Calculated properties

LC-ωPBE-D3(BJ)/SMD//B3LYP-D4 predicts that the reaction Si(SiH3)F2-SiH3 + HF (Si-Si cleavage, aqueous, Si cluster model) (3 additional explicit water molecules, 1 M etchant, associative mechanism) (remark: this method missed its lab check) has a Gibbs energy barrier at 25 °C (largest rise from the reactants or any minimum reached first) of 87.9 kJ/mol and a log10 of the Eyring rate per bond in s⁻¹ (25 °C, 1 mol/L of etchant) of -2.6.
LAK ΔSCF on r²SCAN geometries gives an In atom (with a share of the trapped electrons; neighbours O at 2.12, 2.15 and 2.23 Å; nearest metal Ga at 2.67 Å; 1.44 Å from the defect) at an O vacancy (charge 0; the missing O was bonded to 2 In, 1 Ga and 1 Zn; nearest metals In at 1.4 Å, Ga at 1.6 Å, In at 2.5 Å, Zn at 2.6 Å and Ga at 3.7 Å) in amorphous oxide with a metal composition of In:Ga:Zn = 1:3:2 (remark: not checked against measurements; a learned potential made the glass) a core-level In 3d binding-energy shift (relative to its element's mean in the defect-free film) of -0.01 eV.
r²SCAN+rVV10 predicts that a surface O atom (bonded to 2 H and Hf; 0.2 Å above the adsorbate-free surface's top heavy atom) beside intact adsorbed HfI4 on OH-terminated m-HfO2(-111) (terminal OH: 2.3 nm⁻², bridging OH: 2.3 nm⁻²) (coverage 0.76 × 10¹⁴ cm⁻²) (remark: at best metastable, as a reacted form is lower; a bond of the surface opens) has a bond length O-H of 0.97 Å and a bond length O-Hf of 2.26 Å.
a collision-limit estimate on ωB97M(2)//PBE0-D3(BJ) with Lindemann falloff predicts that the gas-phase reaction CH3CH(CH3)NCHCHNC(CH2)CH3 → CH3CHNCHCHNC(CH2)CH3 + CH3 (remark: not checked against measurements) has a log10 of an upper bound on the rate constant in s⁻¹ (300 °C, in 100 Pa of N2) of -8.9.
RPBE//r²SCAN+rVV10 gives an inhibitor layer of ethanethiol (bound by EtSH → C2H5S* + ½ H2) on bare (110) face of molybdenum (surface cell area 1.54 nm²) (remark: r2SCAN+rVV10 missed its lab check on layers' densities and losses) a reaction energy per added molecule (from 0 to 0.7 per nm²) of -1.88 eV, a reaction energy per added molecule (from 0.7 to 1.3 per nm²) of -1.78 eV, a reaction energy per added molecule (from 1.3 to 2.6 per nm²) of -1.74 eV, a reaction energy per added molecule (from 2.6 to 3.3 per nm²) of -1.37 eV, a reaction energy per added molecule (from 3.3 to 4.6 per nm²) of -1.22 eV and a reaction energy per added molecule (from 4.6 to 5.2 per nm²) of -0.88 eV.
LAK on r²SCAN geometries predicts that a Zn atom (bonded to 4 O at 1.95 to 2.01 Å) in amorphous In-Ga-Zn oxide (In:Ga:Zn = 4:2:3) (defect-free, quenched sample 1) (remark: such values missed their lab check; a learned potential made the glass) has a quadrupole coupling C_Q of ⁶⁷Zn of 9.9 MHz.
PBEsol + Boltzmann transport with a constant relaxation time predicts that MgCu2 (Fd-3m) (r2SCAN structure) (remark: the same calculation in r2SCAN missed its lab check on Hall coefficients for a constant mean free path) has an ordinary weak-field Hall coefficient at 295 K (negative if electron-like) of -1.39 ×10⁻¹⁰ m³/C.
r²SCAN with HSE06 band edges gives the point defect Li(Ge) in zincblende GeSi (Δμi = 0 for all elements, relative to the elemental phases) (remark: not converged with the cell's size; not checked against measurements) a formation energy with Fermi level in mid gap of 2.97 eV and a most stable charge with Fermi level in mid gap of -1 e.
LAK ΔSCF on r²SCAN geometries predicts that an O atom (neighbours Ga at 1.90 Å (which has 4 O), Zn at 1.96 Å (3 O), Zn at 2.11 Å (5 O), In at 2.14 Å (5 O); 2.59 Å from the defect) at an O vacancy holding one H (charge +1; as H on metal; the missing O was bonded to 2 In and 2 Zn; nearest metals Zn at 2.0 Å, In at 2.1 Å, In at 2.4 Å, Zn at 2.6 Å and Zn at 3.1 Å) in amorphous oxide with a metal composition of In:Ga:Zn = 3:1:1 (remark: not checked against measurements; a learned potential made the glass; without the cell's charged background, about 0.2 eV higher per unit of positive charge) has a core-level O 1s binding-energy shift (relative to its element's mean in the defect-free film) of 1.08 eV.
r²SCAN with HSE06 band edges predicts that the point defect H(i) in rutile germanium dioxide (P42/mnm, #136) (Δμi = 0 for all elements, relative to the elemental phases) (remark: not checked against measurements) has a formation energy with Fermi level in mid gap of -0.31 eV and a most stable charge with Fermi level in mid gap of 1 e.
B2GP-PLYP-D3(BJ)//ωB97X-D3(BJ) gives gaseous RuHF3⁺ (doublet, cation of: trifluorohydridoruthenium) an electronic energy of the quartet relative to the doublet of 0.46 eV.
ωB97M-V/SMD//B3LYP-D4 gives H2O + SiH(GeH3)(SiH3)2 → SiH(OH)(SiH3)2 + GeH4 (in water) (1 M in pure H2O, no dissociation, no explicit solvent waters) (remark: checked against only a few measurements) a Gibbs energy of reaction at 25 °C of -45.3 kJ/mol and an electronic energy of reaction of -26.5 kJ/mol.
DFT (r2SCAN) predicts that the point defect P(B) in cubic boron nitride (F-43m, #216) (defect charge +1, spin magnetic moment 1 μB) has a displacement of P from the lattice site of 0.20 Å.
DFT (r2SCAN) predicts that Ca-doped polar orthorhombic Hf0.5Zr0.5O2 (Pca2₁) with Ca on 6.25% of cation sites and charge-compensating vacancies on 3.12% of O sites (ε_biax = 0%, (111) film, one Hf15Zr15Ca2O62 SQS, monodomain, axes: 1 long, 3 along P (P = 0 in fluorite)) (remark: not checked against measurements) has a piezoelectric constant e33 of -0.97 C/m², a piezoelectric constant e31 of -1.12 C/m², a piezoelectric constant e32 of -1.49 C/m², a piezoelectric constant e15 of -0.19 C/m² and a piezoelectric constant e24 of 0.60 C/m².
DFT (PBEsol) predicts that Sc at the coincidence interface of Al(111) with Ti-terminated TiN(111) (one solute atom per 0.90 nm², matched at 13:12 surface cells, rotated by 16.1°, TiN strained by -1.7% and -1.7%) (remark: not checked against measurements; an idealized interface, with no sites tried inside the TiN) has a segregation energy from a substitutional site in bulk Al (negative if bound) (most stable site) of -0.29 eV.
detailed balance with unit sticking on rev-vdW-DF2 predicts that HCHO adsorbed on Si-terminated hexagonal MoSi2(10-11) (remark: this method missed its lab check on binding energies) has a log10 of the desorption rate constant in s⁻¹ (200 °C) of -2.1, a log10 of the desorption rate constant in s⁻¹ (300 °C) of 1.2 and a log10 of the desorption rate constant in s⁻¹ (400 °C) of 3.6.
DFT (r2SCAN) gives a substrate-free layer, 1.31 nm thick, parallel to the (100) plane of cubic cobalt monosilicide (P213, #198) (thickness 24 atomic layers, two mixed Co/Si surfaces, each cut 0.87 Å above the underlying Co/Si layer) (remark: not checked against measurements; magnetic here, unlike the bulk, perhaps spuriously) an excess energy over the bulk crystal (0 K) of 0.204 eV/atom and an excess energy per nominal surface area (0 K) of 2.04 J/m².
DFT (r2SCAN) predicts that cubic rhodium (Fm-3m, #225) (biaxial tension, εxx = εyy, σzz = 0, z ⊥ (111)) (remark: run without spin, though a magnetic state lies lower at the highest stress) has a stiffness of the softest long-wavelength acoustic wave (at 8% biaxial strain) of 44.7 GPa.
ωB97M-V/C-PCM//B3LYP-D4 with no outer waters and a literature proton hydration energy predicts that the ionization of [Sc(HO2)(H2O)5]²⁺ in water to H⁺ and the conjugate base [Sc(HO2)(OH)(H2O)4]⁺ (ligand, in any protonation state: peroxide) (remark: the same calculation in ωB97M-V/SMD missed its lab check) has a pKa at 25 °C of -0.2.
HISS gives a Si dangling bond (backed by two N and one O) with added H near the interface of Si4O5N2 on Si(001) (4.1 Å into the a-Si4O5N2 from interface 1) (remark: one site in one model; a lower structure may be missing; not checked against measurements) a passivation reaction energy (negative if exothermic) exchanging atoms with H2 molecules (Fermi level at mid-gap of Si) of -0.77 eV.
DFT (PBEsol) gives Tl (Fm-3m) (r2SCAN structure) (remark: the lattice has imaginary phonons at 295 K in one or more functionals) a ballistic conductance per area (across the (001) plane) of 0.929 ×10¹⁵ S/m², a ballistic conductance per area (across the (110) plane) of 0.898 ×10¹⁵ S/m² and a ballistic conductance per area (across the (111) plane) of 0.952 ×10¹⁵ S/m².
DFT (r2SCAN) predicts that a Ga atom (bonded to 5 O at 1.86 to 2.15 Å) in amorphous oxide with a metal composition of In:Ga:Zn = 2:1:2 (melt-quench model no. 2, without defects) (remark: such values missed their lab check; a learned potential made the glass) has a quadrupole coupling C_Q of ⁷¹Ga of 6.6 MHz and a field-gradient asymmetry η of 0.58.
RPBE-D3//r²SCAN+rVV10 gives CF2 on clean GaAs(110) (molecular adsorbate, areal density 0.74 nm⁻²) (remark: the same calculation in r2SCAN+rVV10 missed its lab check; a bond of the surface opens) an adsorption energy (negative if bound) of -0.96 eV.
transition-state theory on r²SCAN+rVV10 gives the reaction O-H* + MoCl5 → O-MoCl4* + HCl at a full inhibitor layer of CF3C2H4SH (bound by CF3C2H4SH + OH* → C3H4SF3* + H2O; 2.7 per nm²) on amorphous Al2O3 with 7.2 OH/nm² (1.11 nm² supercell, gas pressure 10 Pa) (remark: not checked against measurements; an unconfirmed saddle; one patch of a glass that a learned potential made; other bonds change too; the slab has a lower form; with estimated vibrations) a log10 of the prefactor of the reaction from the adsorbed state in s⁻¹ (400 °C) of 13.2 and a log10 of the rate constant of the reaction from the adsorbed state in s⁻¹ (400 °C) of -2.2.
HSE06 on r²SCAN geometries predicts that a Ga atom (bonded to 4 O; 3.53 Å from the defect) at an O vacancy holding one H (charge +1; as H on metal; the missing O was bonded to 3 Ga; nearest metals Ga at 1.8 Å, Ga at 2.0 Å, Ga at 2.3 Å, Zn at 3.2 Å and Ga at 3.3 Å) in a-GaZnO (Ga:Zn = 2:1) (remark: such values missed their lab check; a learned potential made the glass) has a quadrupole coupling C_Q of ⁷¹Ga of 23.8 MHz.
vdW-DF2 predicts that BH3 on clean Ir(111) (coverage 0.98 per nm², reacted: split into BH (on Ir) and 2 × H (on Ir), 2 B-H bonds opened) (remark: the same calculation in r2SCAN+rVV10 missed its lab check; counts from the monomer, though the vapour can be largely dimers; other products may be lower) has a reactive adsorption energy from the gas (negative if exothermic) of -1.88 eV.
harmonic transition-state theory on r²SCAN+rVV10//rev-vdW-DF2 predicts that the reaction Ru(CH2CHCHCH2)(PhEt)* → Ru(CH2CHCHCH)(PhEt)* + H* on Ru(10-11) (PhEt: ethylbenzene) (remark: the same calculation in rev-vdW-DF2 missed its lab check on barriers; the barrier may be far too high, as the path may not begin at the reactant's lowest pose) has a log10 of the forward rate constant in s⁻¹ (200 °C) of 5.4, a log10 of the forward rate constant in s⁻¹ (300 °C) of 6.9, a log10 of the forward rate constant in s⁻¹ (400 °C) of 8.0, a log10 of the backward rate constant in s⁻¹ (300 °C, per site at unit coverages) of 5.1 and a log10 of the reaction probability per collision from the gas (300 °C) of 0.0.
ωB97M-V//ωB97X-D3(BJ) predicts that the gas-phase dissociative ionization e⁻ + MoF5(NCO) → MoF4(NCO)⁺ + F + 2 e⁻ (remark: not checked against measurements) has a thermochemical threshold energy at 0 K of 12.87 eV.
scalar-relativistic r²SCAN predicts that an isolated pair of neutral V and Xe atoms (lowest electronic state found, head-on collision, by centre-of-mass energy) (remark: not checked against measurements; r2SCAN's free V atom has a configuration that isn't the lowest in CCSD(T)) has a distance of closest approach (at 1 eV) of 2.318 Å, a distance of closest approach (at 3 eV) of 2.067 Å, a distance of closest approach (at 10 eV) of 1.764 Å, a distance of closest approach (at 30 eV) of 1.469 Å and a distance of closest approach (at 100 eV) of 1.148 Å.
r²SCAN+rVV10 gives a substrate-free ZrO2 film with a thickness of 8 cation layers, cut parallel to the (110) plane of the polar Pca21 crystal (polarization along c, chlorine substituted for oxygen 2:1 on both surfaces, 1 O replaced per surface per 37 Å² cell) (remark: not checked against measurements) a mean cation Bader charge in cation layer 1 (counted from the surface, mean of both faces) of 2.61 e, a mean cation Bader charge in cation layer 2 (counted from the surface, mean of both faces) of 2.66 e, a mean cation Bader charge in cation layer 3 (counted from the surface, mean of both faces) of 2.68 e and a mean cation Bader charge in cation layer 4 (counted from the surface, mean of both faces) of 2.68 e.
PBE0-D3(BJ) on r²SCAN+rVV10 geometries predicts that one Kr atom in borophosphosilicate glass with three B and two P to 14 Si (modelled as Si28B6P4O75) (remark: not checked against measurements; the glass is a bond-switching model) has a solution energy at the lowest site (from the free gas, negative if bound, median over 5 cells) of -0.19 eV.
rev-vdW-DF2 predicts that the elementary step CH3CH2CH2* + * → CH3CHCH2* + H* on Cu(111) has a C-H distance in the transition state (breaking bond) of 1.55 Å, a magnitude of the transition state's imaginary frequency (rigid slab) of 967 cm-1, a net Bader charge on the adsorbate in the transition state of -0.22 e and a zero-point correction to the forward barrier of -0.15 eV.